Simulation summary

- orthorhombic HfO2 (Pca21, No. 29), Ta-on-Hf substitution, spin-polarized, total moment 1 μB at charge state 0 and 2 μB at charge state -1: r²SCAN + one-dimensional multiphonon theory with HSE06 coupling (remark: such values missed their lab check badly, and real capture can be far faster) direct multiphonon capture cross-section at 300 K (electron capture at charge 0) 6e-15 cm²
- α-GaN, interstitial W atom, net spin moment: 1 μB for charge +3, 2 μB for charge +2, metastable defect configuration for charge +2: r²SCAN + one-dimensional multiphonon theory with HSE06 coupling (remark: from an extrapolated curve; the repulsion is overstated; such values missed their lab check badly, and real capture can be far faster) direct multiphonon capture cross-section at 300 K (hole capture at charge +2) 6.4e-24 cm²